Simulation summary

We ran rev-vdW-DF2 on the reaction cyclo[CH(O)CHCHCHCHCH]* + O* → cyclo[CCHCH(O)CHCHCH]* + OH* on W(110) (remark: this method missed its lab check) and found that its barrier height from the separately adsorbed reactants is 1.56 eV.